Calculated properties

r2SCAN+U predicts that nickel tin fluoride (NiSn2F6) (No. 15) has a Ni 3d PDOS per atom integrated over occupied states of 8.1, a band center ε_3d − E_VBM of occupied Ni states of -2.67 eV, a Sn 5s PDOS per atom integrated over occupied states of 1.8, a band center ε_5s − E_VBM of occupied Sn states of -3.17 eV, a Sn 5p PDOS per atom integrated over occupied states of 0.8 and a band center ε_5p − E_VBM of occupied Sn states of -3.68 eV.
r2SCAN meta-GGA gives Zr4CO (No. 10) a CIE 1976 lightness of 73, a CIELAB red-green coordinate a* of 1, a CIELAB b* of 5 and a chroma C* of 5.
r2SCAN meta-GGA predicts that barium lanthanum titanium nitride (BaLa2TiN4) (No. 63) has an abs(C_Q) for La of 4.44 MHz, a maximum lanthanum nuclear quadrupole resonance (NQR) frequency of 0.879 MHz, a V_zz at the Ti nucleus of 4.38 ×10²¹ V/m², a quadrupole asymmetry parameter for titanium of 0.24, an abs(C_Q) for Ti of 26.1 MHz and a maximum titanium nuclear quadrupole resonance (NQR) frequency of 5.57 MHz.
r2SCAN meta-GGA predicts that BaNi2Ir intermetallic (No. 166) has a Ba 5p PDOS per atom integrated over occupied states of 6.0, a centre of gravity of the occupied Ba 5p states with respect to the Fermi energy of -13.59 eV, a Ni 3d PDOS per atom integrated over occupied states of 8.8, a centre of gravity of the occupied Ni 3d states with respect to the Fermi energy of -1.96 eV, an Ir 5d PDOS per atom integrated over occupied states of 8.2 and a centre of gravity of the occupied Ir 5d states with respect to the Fermi energy of -2.87 eV.
r2SCAN meta-GGA gives La2Ni3Ga intermetallic (No. 69) a volume of 20 A^3/atom.
r2SCAN meta-GGA gives barium americium titanium oxide (Ba2AmTiO6) (No. 225) an electron effective mass of 15.00 m_0.
r2SCAN meta-GGA gives YPd4Sn3 intermetallic (No. 6) an elastic modulus c11 of 138 GPa, an elastic modulus c12 of 105 GPa, an elastic modulus c13 of 92.0 GPa, an elastic modulus c22 of 174 GPa, an elastic modulus c23 of 98.2 GPa and an elastic modulus c33 of 130 GPa.
r2SCAN meta-GGA predicts that LaPtAu4 intermetallic (No. 160) has a real permittivity ε′ at 633 nm of -3.1 and an absorptive part ε_2 of the complex permittivity for 633 nm light of 19.
r2SCAN meta-GGA predicts that niobium germanide (Nb2Ge) (No. 139) has an interband contribution to ε_2 at 3 eV of 16 and an interband contribution to ε_2 at 5 eV of 9.7.
r2SCAN meta-GGA gives YFe2Ni intermetallic (No. 166) a d ln M/d ln V of 0.86 and a bulk modulus of 110 GPa.
r2SCAN meta-GGA predicts that lanthanum platinum silicide (La3PtSi3) (No. 44) has a formation energy per atom of -1.0 eV per atom.
r2SCAN+U+rVV10 predicts that NaMnBr2Cl (No. 63) has an electron effective mass of 1.80 m_0.
r2SCAN meta-GGA predicts that La3Rh2Zn4 (C2/m) has an incompressibility of 68 GPa.
r2SCAN meta-GGA predicts that cubic Laves phase TmAl2 has an elastic modulus c11 of 197 GPa, an elastic modulus c12 of 36.3 GPa and an elastic modulus c44 of 64.9 GPa.
r2SCAN meta-GGA predicts that W2Co9Ni intermetallic (No. 123) has an incompressibility of 258 GPa.
r2SCAN+U+rVV10 gives manganese chloride (MnCl4) (No. 13) a hole mass 2° off [101] of 2.2 m_0, a hole eff. mass (b direction) of 2.6 m_0 and an effective mass of holes in the [10−1] direction of 8.2 m_0.